DFT results

HgBe₃Te₄ (space group I-42m, #121) by PET-MAD, harmonic (on a structure that the potential relaxed and DFT didn't) -> frequency of the softest zone-centre optic mode with a machine-learning interatomic potential (negative when imaginary) 54 cm⁻¹, ω_max(Γ) (MLIP, no LO-TO splitting) 471 cm⁻¹, phonon ω_min over cell-doubling q (ML potential, < 0 if imaginary) 37 cm⁻¹, largest imaginary phonon frequency from a machine-learning potential (given as negative, 0 if none) 0 cm⁻¹, phonon ω_max (MLIP) 474 cm⁻¹, average vibrational frequency calculated with a machine-learned force field 215 cm⁻¹
Ba(SCN)₂ (barium thiocyanate) (space group C2/c, #15) by a learned potential, harmonic, on a structure that the potential relaxed and DFT didn't -> frequency of the softest zone-centre optic mode with a machine-learning interatomic potential (negative when imaginary) 53 cm⁻¹, ω_max(Γ) (MLIP, no LO-TO splitting) 2089 cm⁻¹, phonon ω_min over cell-doubling q (ML potential, < 0 if imaginary) 21 cm⁻¹, largest imaginary phonon frequency from a machine-learning potential (given as negative, 0 if none) 0 cm⁻¹, phonon ω_max (MLIP) 2147 cm⁻¹, average vibrational frequency calculated with a machine-learned force field 440 cm⁻¹
Y₂ZrH₈ (space group R-3m, #166) by a learned potential, harmonic, on a structure that the potential relaxed and DFT didn't -> frequency of the softest zone-centre optic mode with a machine-learning interatomic potential (negative when imaginary) 99 cm⁻¹, ω_max(Γ) (MLIP, no LO-TO splitting) 1522 cm⁻¹, phonon ω_min over cell-doubling q (ML potential, < 0 if imaginary) 55 cm⁻¹, largest imaginary phonon frequency from a machine-learning potential (given as negative, 0 if none) 0 cm⁻¹, phonon ω_max (MLIP) 1601 cm⁻¹, average vibrational frequency calculated with a machine-learned force field 829 cm⁻¹
Ba₂PtO (space group I-4m2, #119) by PET-MAD, harmonic (on a structure that the potential relaxed and DFT didn't) -> frequency of the softest zone-centre optic mode with a machine-learning interatomic potential (negative when imaginary) 51 cm⁻¹, ω_max(Γ) (MLIP, no LO-TO splitting) 346 cm⁻¹, phonon ω_min over cell-doubling q (ML potential, < 0 if imaginary) -10 cm⁻¹, largest imaginary phonon frequency from a machine-learning potential (given as negative, 0 if none) -10 cm⁻¹, phonon ω_max (MLIP) 401 cm⁻¹